| crystal | space group | functional | shear modulus [GPa] | Young's modulus E [GPa] |
|---|---|---|---|---|
| K₃HgInTeS₃ | #14 | r2SCAN | 8 | 22 |